First-principles data

crystal & space group & case & method & result \\
\hline
rock-salt sodium bromide & - & -2% uniaxial strain along [110] & PET-OMAD-S+D3(BJ) (machine-learned potential) & E_strained − E_unstrained 0.951 meV atom⁻¹; uniaxial stress (tension positive) -0.622 GPa \\
PbSr₃Se₄ & P4/mmm & +1% biaxial strain in the (001) plane & r2SCAN+rVV10 & E_strained − E_unstrained 2.291 meV atom⁻¹; mean in-plane normal stress in the tension-positive convention 1.191 GPa \\
Zr₂TiS₂Se₄ & C2/m & +2.25% biaxial strain in the (010) plane, other dimensions held & r2SCAN+D3(BJ) & E_strained − E_unstrained 6.427 meV atom⁻¹; mean in-plane normal stress in the tension-positive convention 1.843 GPa \\
NiAs-type BaO & P63/mmc & -3% biaxial strain in the (11-20) plane, other dimensions held & r²SCAN & E_strained − E_unstrained 21.87 meV atom⁻¹; mean in-plane normal stress in the tension-positive convention -6.035 GPa \\